DFT results

1. ordered CoGa$_{0.75}$Al$_{0.25}$ [P4/mmm], (110)-oriented surface, thickness t = 4.0 Å: PBEsol average distance from each atom to its closest neighbor 2.468 Å, slab thickness d between the centres of the outermost atoms 2.540 Å, min. internuclear distance 2.444 Å
2. Pb$_6$Se$_5$Te [P$\bar{3}$m1], (10$\bar{1}$0)-oriented surface, thickness t = 7.5 Å: PBEsol ionization energy 5.0 eV
3. ordered Cs$_{0.5}$Na$_{0.5}$C [Pbcm], neutral carbon vacancy defect (5-fold site), 32-atom simulation cell, with respect to the elemental phases: r2SCAN (remark: doubtful: a label or description may not fit the structure that was computed) defect formation energy 3.5 eV
4. strontium lead sulfide (Sr$_4$PbS$_5$) [I4/mmm], (100)-oriented surface, thickness t = 6.3 Å: r2SCAN+rVV10 ionization energy 3.8 eV
5. Ni2AuSn [I4/mmm]: PET-OMat-S (machine-learned potential) C$_{44}$ 69.13 GPa, Hill-averaged Poisson ratio 0.388
6. Ba2TiTaO6 [Fm-3m]: LDA (remark: doubtful) density of states N(E) averaged over approximately E$_F$ ± 0.4 eV 0.219 states/eV per atom
7. Hf-Rh-Au-Al compound Hf$_3$RhAu$_2$Al$_3$ [P$\bar{6}$2m], (10$\bar{1}$0)-oriented surface, thickness t = 11.5 Å: r2SCAN surface formation energy 2.0 J m-2
8. barium gallium selenide (BaGa$_2$Se$_4$) [Cccm], sulfur incorporated on the selenium sublattice (site 1 of 2), 1 out of 16: r2SCAN substitution energy -0.2 eV
9. Sn$_2$W$_4$TeS$_7$Se$_4$ [P1], mid pair: rVV10 (remark: doubtful: the reference from which the result counts may be unsound) defect pairing energy (negative when pairing is favourable) 0.192 eV
10. Ir2ZnAl [Fm-3m], (110) surface, 6.3 Å film: HISS+SOC calculated E$_{gap}$ 0.0 eV
11. Pb2FeTaO6 [I4/m], (100) surface, 8.4 Å film: rMS-RPBEl (remark: not the ground state) ionization energy 5.1 eV
12. strontium palladium gallium silicide (SrPd$_2$GaSi) [P4/nmm], neutral silicon vacancy defect, 40 atoms per supercell: PBEsol density of states N(E) averaged over approximately E$_F$ ± 0.4 eV 0.529 states/eV per atom
13. Al$_3$BP$_4$ [Cm]: PBEsol cell volume per atom 18 Å^3/atom
14. ordered WS$_{1.5}$Se$_{0.5}$ [Cm]: r2SCAN+rVV10 (remark: doubtful) effective mass of electrons 0.53 m_0
15. Ba3Rh4Sn4 [I-42m]: r2SCAN density of states N(E) averaged over approximately E$_F$ ± 0.4 eV 0.518 states/eV per atom
16. ZrCu7Al5 [C2], neutral Cu vacancy (site 1 of 3), 26-atom cell: r2SCAN mean outward relaxation of the nearest neighbours around the defect -0.012 Å, maximum host-atom displacement 0.074 Å
17. strontium hafnium telluride (Sr$_2$HfTe$_4$) [Pbam]: PET-OMAD-S (machine-learned potential) (remark: without LO-TO splitting) highest phonon wavenumber at q = 0 (without LO–TO splitting) 165 cm-1
18. AuBi2As, (11-20) film, about 10 Å thick (on the ordered crystal's own axes), with Ni for the outermost Au: r2SCAN (remark: doubtful) density of states N(E) averaged over approximately E$_F$ ± 0.2 eV 0.521 states/eV per atom
19. Pt-Au compound Pt$_2$Au, (0001) thin film, parent-cubic {111} orientation, with a thickness of about 14 Å: HSE06 density of states N(E) averaged over approximately E$_F$ ± 0.2 eV 0.707 states/eV per atom
20. YAsTe [Pnma], (001)-oriented surface, thickness t = 6.0 Å: PBEsol average distance from each atom to its closest neighbor 2.951 Å, slab thickness d between the centres of the outermost atoms 4.237 Å, min. internuclear distance 2.784 Å
21. iridium boride (IrB$_3$) [P6$_3$/mmc], neutral boron vacancy defect (6-fold site), 32 atoms per supercell: mTASK density of states N(E) averaged over approximately E$_F$ ± 0.4 eV 0.316 states/eV per atom
22. strontium hafnium sulfide (Sr$_2$HfS$_4$) [Pbam], fluorine incorporated on the sulfur sublattice (next to 2 Hf), 1 out of 16: r2SCAN+D3(BJ)-ATM calculated largest E$_g$ near the Fermi energy 2.056 eV, calculated E$_{gap}$ (HOMO-LUMO) 0.000 eV
23. hafnium vanadium carbide (Hf$_2$VC$_3$) [P$\bar{3}$m1]: PBEsol+SOC density of states N(E) averaged over approximately E$_F$ ± 0.4 eV 0.351 states/eV per atom
24. Sc$_2$SbSe [C2/m]: PBEsol cell volume per atom 22 Å^3/atom
25. Ni-Cu-Sn compound NiCu$_2$Sn$_4$ [C2/m], (001)-oriented surface, thickness t = 5.1 Å: r2SCAN (remark: doubtful) density of states N(E) averaged over approximately E$_F$ ± 0.2 eV 0.325 states/eV per atom
26. Ba-Ag compound BaAg$_2$ [P6/mmm], (11$\bar{2}$0)-oriented surface, thickness t = 14.4 Å: PET-MAD-S 1.6 (machine-learned potential) surface formation energy 0.6 J m-2
27. Pd-Au-Al compound Pd$_2$Au$_6$Al [C2/m], (110)-oriented surface, thickness t = 8.7 Å: HSE06 (remark: doubtful: it includes the strain energy of another functional's geometry) surface formation energy 1.2 J m-2
28. copper tin antimonide (CuSnSb) [P3m1], (11$\bar{2}$0)-oriented surface, thickness t = 10.1 Å: LDA (remark: doubtful: it includes the strain energy of another functional's geometry) surface formation energy 0.8 J m-2
29. barium strontium indium arsenide (Ba$_2$SrIn$_2$As$_4$) [P$\bar{1}$], neutral barium vacancy defect, 36-atom simulation cell, with respect to the elemental phases: r2SCAN defect formation energy 4.1 eV
30. scandium zirconium nitride (ScZr$_6$N$_8$) [Fm$\bar{3}$m], neutral native nitrogen interstitial, 30 atoms per supercell: r2SCAN+D3(BJ)-ATM density of states N(E) averaged over approximately E$_F$ ± 0.4 eV 0.179 states/eV per atom
31. Sr2IrGa2 [C2/m], (010) surface, 6.5 Å film: HSE06 calculated E$_{gap}$ 0.0 eV
32. Pt$_5$S$_5$Se$_3$Te$_2$ [P3m1], neutral selenium-on-tellurium antisite (site 2 of 2), 45-atom simulation cell, with respect to the elemental phases: r2SCAN+D3(BJ)-ATM defect formation energy -0.3 eV